First-principles data

At the DFT-PBEsol level, WNi (P4/mmm) (-1.2% biaxial strain in the (001) plane) shows a mean Fermi velocity ⟨vF⟩ of 3.951 10⁵ m/s, a strain energy of 4.520 meV atom⁻¹ and a half-trace of the in-plane stress tensor (compression negative) of -4.415 GPa.

According to DFT-PBEsol, CdAl (Fd-3m) has a mean Fermi velocity ⟨vF⟩ of 12.69 10⁵ m/s, a C11 of 55.30 GPa, a C12 of 66.32 GPa and a C44 of 16.53 GPa.

According to WC, B11 TiAu (P4/nmm) (remark: doubtful) has a mean Fermi velocity ⟨vF⟩ of 4.237 10⁵ m/s.

According to DFT-PBEsol, TaNbC₂ (P4/mmm) (lattice fixed to that of TaNbN₂) (remark: doubtful) has a mean Fermi velocity ⟨vF⟩ of 8.976 10⁵ m/s.